Calculated properties

- 4H-SiC, copper interstitial defect (Cu_i), 4H structure, charge state +1, orientationally averaged, electron-phonon scattering not included: PBEsol (partly with r2SCAN force constants) + T-matrix and Boltzmann transport (remark: the same calculation in r2SCAN missed its lab check on dopants that give free carriers; the defect's scattering is probably a little low; rough, as it's largely extrapolated to long waves; from a small supercell, whose images affect the defect strongly) 300 K lattice thermal conductivity at a defect density of 1E21 cm-3 65.8 W/(m·K)
- gas-phase fragmentation of the WCl2Br⁻ anion to Br⁻ and neutral WCl2: ωB97M-V//ωB97X-D3(BJ) (remark: not checked against measurements; a ground state's spin is unsure) reaction energy for dissociation at 0 K 2.46 eV
- the aqueous equilibrium [Ge(HO2)(OH)3(H2O)] ⇌ [Ge(HO2)(OH)4]⁻ + H⁺, ligand, in any protonation state: peroxide: r2SCAN-D4/SMD//B3LYP-D4 with 12 explicit outer waters (remark: the same calculation in ωB97M-V/SMD missed its lab check; the method's mean absolute error on like measurements is 2.6 log units) ionisation constant pKa at 25 °C 3.0
- α-La3Al11, r²SCAN geometry, a < b < c setting: HSE06 mean Fermi velocity vF 7.40 ×10⁵ m/s
- hexagonal TaN in P-6m2, freestanding (0001) thin film (t = 0.72 nm), 5 atomic layers thick, Ta-terminated top and bottom, top side covered with 6.7 ordered O adatoms per nm², current in the [11-20] direction at 300 K, site-projected within atomic spheres: r2SCAN (remark: a slightly lower magnetic state may exist) proportion of the total ballistic conductance G_bal in the oxygen adlayer 2.9 %, proportion of the total ballistic conductance G_bal in atomic plane 1 from the top (a plane of tantalum) 34.5 %, proportion of the total ballistic conductance G_bal in atomic plane 2 from the top (a plane of nitrogen) 1.2 %, proportion of the total ballistic conductance G_bal in atomic plane 3 from the top (a plane of tantalum) 6.9 %, proportion of the total ballistic conductance G_bal in atomic plane 4 from the top (a plane of nitrogen) 2.2 %, proportion of the total ballistic conductance G_bal in atomic plane 5 from the top (a plane of tantalum) 52.3 %
- CuAl in C2/m, Co on Al's site, the 4i Al site whose nearest neighbor is Cu at 2.50 Å, cell with β = 125°: RPBE local magnetic moment of the Co defect atom, positive when parallel to the cell's total moment 1.55 Bohr magnetons
- the gas-phase dissociative electron attachment e⁻ + Ru(CO)3(PH3) → Ru(CO)2(PH3)⁻ + CO: B2GP-PLYP-D3(BJ)//ωB97X-D3(BJ) (remark: not checked against measurements) 0 K thermochemical threshold energy 0.53 eV
- bare ruthenium(0001), reaction Ti(NMe2)4 → C8H23N4Ti* + H* (by C-H scission; Ti(NMe2)4 = tetrakis(dimethylamido)titanium) at a full inhibitor layer of (dimethylamino)trimethylsilane (bound by SiMe3(NMe2) → SiC5H14N* + ½ H2; 1.9 per nm²), 1.57 nm² supercell: r2SCAN+rVV10 (remark: the inhibitors move aside, over an unknown barrier) Bader net atomic charge of the reacting Ru at the saddle point 0.07 e, Bader net atomic charge of the reacting C at the saddle point 0.24 e, Bader net atomic charge of the reacting H at the saddle point -0.07 e
- hydroxylated ZrO2(-111) in the monoclinic phase, with 4.5 bridging OH/nm², reaction O-H* + MoOF4 → O-MoOF3* + HF, 1.33 nm² supercell: optB88-vdW//r2SCAN+rVV10 (remark: r2SCAN+rVV10 missed its lab check on barriers; a lower path may exist) apparent barrier (transition state vs. separated reactants) -1.94 eV
- gaseous Ge(OEt)4, name: tetraethoxygermane: binary-encounter-Bethe (BEB) theory on Hartree-Fock orbitals with an ωB97M-V threshold (remark: not checked against measurements) total electron-impact ionization cross section at 10 eV 0.00105 Å², total electron-impact ionization cross section at 12 eV 0.582 Å², total electron-impact ionization cross section at 15 eV 2.46 Å², total electron-impact ionization cross section at 20 eV 8.26 Å², total electron-impact ionization cross section at 30 eV 18.0 Å², total electron-impact ionization cross section at 50 eV 27.0 Å²
- Sn substituted for Cu at the (211) twin boundary of θ-phase CuAl2, energetically preferred site, 0.74 nm² of boundary area per solute atom: r2SCAN (remark: a lower, rearranged form isn't counted) closest Sn-Cu separation at the solute atom 2.47 Å, closest Sn-Al separation at the solute atom 2.73 Å, Voronoi volume of the Sn solute 15.6 Å³
- hydrogen-passivated germanium (001) surface with 2×1 periodicity, neutral Sn atom on Ge's site, 1.28 nm² surface cell: rev-vdW-DF2//r2SCAN+rVV10 (remark: r2SCAN+rVV10 missed its lab check) ΔE(9→6), negative when favorable -0.01 eV
- hexagonal HfOsSi in P-62m: r2SCAN (remark: the lattice has imaginary phonons at 295 K in one or more functionals) a-axis lattice constant 6.6002 Å, unit cell dimension c 3.7196 Å
- gaseous Hf(cyclo[NSiH2NHSiH2])(N(CH3)2)2Cp: ωB97X-D3(BJ) dipole moment 0.91 D
- borophosphosilicate glass with three B and two P to 14 Si (modelled as Si28B6P4O75), reaction Si-O + HF → Si-F + H-O of one molecule with one Si-O bond, at one 1.62 Å bond picked as typical, with the attacked Si bonded to 4 O, and the leaving O to 2 Si at an angle of 143° to the bond: PBE0-D3(BJ) on r2SCAN+rVV10 geometries (remark: the same calculation in r2SCAN+rVV10 missed its lab check on reaction energies; the glass is a bond-switching model) reaction energy relative to the gas-phase molecule and the pristine glass (negative = exothermic) 0.13 eV
- gas-phase dissociative electron attachment e⁻ + GeCl(OEt) → GeCl + OEt⁻: PBE0-D3(BJ)//ωB97X-D3(BJ) (remark: not checked against measurements) 0 K thermochemical threshold energy 2.27 eV
- bare copper(111), reaction [I]* + Ru(EtCp)2 → EtCp* + [I]Ru(EtCp) (Ru(EtCp)2 = bis(ethylcyclopentadienyl)ruthenium) at a full inhibitor layer of iodoethane (bound by EtI → C2H5* + I*; 2.7 per nm²), less one molecule per cell,, 1.48 nm² supercell: r2SCAN+rVV10 (remark: not checked against measurements) overall reaction energy, separated reactants to separated products 2.55 eV
- SiO2/4H-SiC (polar faces, model 2), Si atom (bonded to 4 O at 1.59 to 1.63 Å; 5.5 Å into the amorphous SiO2 from the interface at the C face (000-1) of 4H-SiC) in a stack: r2SCAN ΔSCF on HSE06 geometries (remark: atoms' shifts narrowly missed their lab check; one small model of the interface; the frozen core made Si's shifts 12% too large in test molecules; includes this model's interface dipole) Si 2p core-level shift with respect to the mean binding energy in the 4H-SiC interior 2.74 eV
- amorphous SiO2 with 4.1 OH per nm², iodoethane adsorbed, 1.45 nm² cell: transition-state theory on r2SCAN+rVV10 (remark: not checked against measurements; one patch of a glass that a learned potential made; the slab has a lower form) activation energy for molecular desorption from the Arrhenius equation at 250 °C 0.64 eV, log10(A_des / s⁻¹) for molecular desorption at 250 °C 16.2, decadic logarithm of the molecular desorption rate constant in s⁻¹ at 150 °C 8.6, decadic logarithm of the molecular desorption rate constant in s⁻¹ at 250 °C 10.1, decadic logarithm of the molecular desorption rate constant in s⁻¹ at 350 °C 11.1, decadic logarithm of the molecular desorption rate constant in s⁻¹ at 450 °C 11.7
- two-atom system of uncharged Br and Rb in free space, vs. Ecm, classical scattering on the repulsive part of V(r), lowest state found: scalar-relativistic LDA (remark: not checked against measurements) diffusion cross section at 100 eV 4.85 Å², diffusion cross section at 300 eV 2.88 Å², diffusion cross section at 1000 eV 1.49 Å², diffusion cross section at 3000 eV 0.785 Å²
- InGaZnO4 in P2/m, Tc on Ga's site, with its cations ordered, net spin 3 μB at charge +1 and 4 μB at charge 0: HISS (remark: such values missed their lab check) PL FWHM (0 K, hole capture, initial charge 0) 0.54 eV
- oxygen vacancy near the a-SiO2/a-InGaZnO4 interface, 2-coordinated site (all Si) in amorphous SiO2, 4.3 Å away from interface 2: TASK (remark: one site in one model; one charge is only metastable; includes a wider rearrangement of the stack; not converged with the cell's size; the same calculation in HSE06 missed its lab check) ε(+2/+1) − E_VBM, a-InGaZnO4 3.93 eV
- gaseous GaFBr, name: bromofluorogallium: ωB97M-V//ωB97X-D3(BJ) gallium 4s content of the orbital vacated by vertical electron removal 42 %, bromine 4p content of the orbital vacated by vertical electron removal 27 %, gallium 4p content of the orbital vacated by vertical electron removal 15 %, fluorine 2p content of the orbital vacated by vertical electron removal 10 %, contribution from outside the free atoms' occupied shells to the orbital emptied by vertical ionisation 6 %, RMS radius of the orbital vacated by vertical ionization 1.9 Å
- an isolated pair of neutral Si and Os atoms, lowest electronic state found, relative to the separate atoms: scalar-relativistic LDA (remark: not checked against measurements; lacks spin-orbit coupling, which matters here) interaction energy ΔE_int at 1.5 Å 6.075 eV, interaction energy ΔE_int at 1.6 Å 1.153 eV, interaction energy ΔE_int at 1.8 Å -4.186 eV, interaction energy ΔE_int at 2 Å -5.930 eV
- otherwise H-covered Si(111), band of the antisymmetric P-H stretch of PH2 bonded to Si (one mode per cell) at the reacting site after the step PH3(g) → PH2* + H* (at two neighbouring top atoms (bare Si and bare Si)), 1.2 nm² cell: rev-vdW-DF2 (remark: not checked against measurements; the product may have lower forms) per-cell infrared absorption intensity for light polarized normal to the surface 0.0 km/mol
- amorphous In-Ga-Zn oxide (In:Ga:Zn = 1:2:1), hydroxyl's H at interstitial H (charge -1; with two electrons trapped on metals): r2SCAN (remark: such values missed their lab check, which had only other elements; a learned potential made the glass; some sites may ionize in a larger cell; most sites include a lasting rearrangement of the glass; most sites are probably less stable than at charge +1) average absolute value of C_Q(²H) across 16 sites 0.241 MHz, min abs(C_Q) for ²H over 16 sites 0.172 MHz, largest ²H NMR quadrupolar coupling magnitude C_Q in a set of 16 sites 0.302 MHz, 1σ scatter of absolute ²H C_Q values over 16 sites 0.051 MHz, magnitude of the ²H NQCC C_Q, 3-site average for O–H groups bound through O to 1 Ga and 1 Zn 0.249 MHz, magnitude of the ²H NQCC C_Q, 5-site average for O–H groups bound through O to 1 In and 1 Ga 0.219 MHz
- non-crystalline In–Ga–Zn oxide with [In]:[Ga]:[Zn] = 1:3:2, Ga atom (neighbours O at 1.78, 1.83, 1.88 and 2.04 Å; nearest metal Ga at 2.85 Å; 3.0 Å from the defect) at an O vacancy (charge +2; the missing O was bonded to 1 In and 2 Ga; nearest metals Ga at 2.2 Å, In at 2.6 Å, Ga at 3.0 Å, Zn at 3.4 Å and In at 3.5 Å): r2SCAN (remark: such values missed their lab check; a learned potential made the glass; includes a lasting rearrangement of the glass) quadrupole interaction constant C_Q of the ⁷¹Ga nucleus 31.5 MHz, electric field gradient asymmetry parameter 0.28
- InP, lanthanum-for-indium substitution (La_In), electrically neutral: r2SCAN La–P interatomic distance (4 closest P neighbours) 2.81 Å, La–P stretching force constant for the 4 nearest P neighbors 5.8 eV/Å²
- cubic Ir in Fm-3m, pure shear stress on the (001) plane in the [110] direction: PBEsol (remark: the same calculation in r2SCAN missed its lab check; in r2SCAN an instability sets in before the peak) theoretical shear strength at the first true-stress peak 33.8 GPa
- tetragonal BaMg4Si3 in P4/mmm, after r2SCAN structural relaxation: PBEsol + Boltzmann transport with a constant mean free path (remark: the same calculation in r2SCAN missed its lab check) Hall carrier density at 295 K from the absolute value of the average Hall coefficient 0.238 ×10²² cm⁻³, Hall mobility μH at 295 K per nanometer of mean free path 4.44 cm2/V·s
- GaN, interstitial nitrogen next to an aluminum-for-gallium substitution (N_i–Al_Ga), defect charge +1, total spin 1, approximate point group Cs: DD-PBE0 on HSE06 geometries total net spin on aluminum atoms 0.04 electrons, total net spin on gallium atoms 0.12 electrons, total net spin on nitrogen atoms 1.84 electrons
- 180° domain wall parallel to (31-40) in BN (wurtzite, P6_3mc), kinked IDB*, kink spacing 3½ cells, migrating by kink motion, -4% biaxial strain perpendicular to the polar axis: r2SCAN+rVV10 (remark: this method missed its lab check) excess thickness due to the domain wall 2 pm